Computed values

HSE06, without spin-orbit coupling predicts that KBO2 (R-3c, #167) (wavelength: 193, thickness: 1200, diameter: 40, bias: 3, gap: HSE06, bands: semilocal) has a computed photodiode band gap of 5.98 eV. HSE06, without spin-orbit coupling gives ZnBeO2 (P41212, #92) (wavelength: 193, thickness: 1200, diameter: 40, bias: 3, gap: HSE06, bands: semilocal, electron mobility: 186) (remark: with an input set by hand) a computed photodiode band gap of 4.62 eV. HSE06, with r2SCAN's spin-orbit correction predicts that InSbSe (Pnma, #62) (wavelength: 980, thickness: 1000, diameter: 20, bias: 1, gap: HSE06, bands: hse06) has a computed photodiode band gap of 1.14 eV. HSE06, with r2SCAN's spin-orbit correction predicts that MgInGaTe2Se2 (R3m) has a computed photodiode band gap of 1.67 eV. HSE06, without spin-orbit coupling gives MgBeS2 (I-42d, #122) (wavelength: 248, thickness: 2000, diameter: 50, bias: 3, gap: HSE06, bands: semilocal) a computed photodiode band gap of 4.18 eV. HSE06, with r2SCAN's spin-orbit correction predicts that NaZn2InTe4 (Pmn21, #31) (wavelength: 470, thickness: 400, diameter: 20, bias: 0.8, gap: HSE06, bands: semilocal) has a computed photodiode band gap of 1.67 eV. HSE06, with r2SCAN's spin-orbit correction predicts that Y3C2Cl (P-3m1, #164) (wavelength: 850, thickness: 600, diameter: 5, bias: 1.2, gap: HSE06, bands: hse06) has a computed photodiode band gap of 0.93 eV. HSE06, with r2SCAN's spin-orbit correction predicts that Ca2Ga2O5 (Pbca, #61) has a computed photodiode band gap of 4.91 eV. HSE06, with r2SCAN's spin-orbit correction predicts that LiZrPdIn (F-43m, #216) (wavelength: 850, thickness: 800, diameter: 10, bias: 2.8, gap: HSE06, bands: hse06) has a computed photodiode band gap of 0.83 eV. HSE06, with r2SCAN's spin-orbit correction predicts that PdPt2P6 (Pbca, #61) has a computed photodiode band gap of 1.13 eV.